Simulation summary

compound; symmetry; functional; transverse speed of sound in a polycrystal [km/s]; elastic Debye temperature [K]
Ba₂Ca₂Zn₂BiAs₃; #8; MACE-MPA-0+D3(BJ) (machine-learned potential); 1.988; 218.1